## SmLi$_{3}$At$_{6}$ in C2/m, no. 12
r2SCAN+rVV10 results
remark: 4f moments left out
total magnetic moment per atom: 0.00 μB per atom

## Pb$_{3}$As$_{2}$ in R-3m, no. 166
rev-vdW-DF2 results
total magnetic moment per atom: 0.00 μB per atom

## NbAg$_{7}$S$_{6}$ in Pc, no. 7
HSE results
total magnetic moment per atom: 0.00 μB per atom

## PdGa2 in Fm-3m
LDA results
total magnetic moment per atom: 0.00 μB per atom